Crystal  Symmetry  Method  Result
orthorhombic NiCo  Fddd  PET-OMat-S (machine-learned potential)  highest zone-center phonon frequency of the computed cell 277.1 1/cm
cubic ordered MgS₀.₂₅Se₀.₇₅  Pm3̄m  vdW-DF2  computed VBM–CBM gap 1.78 eV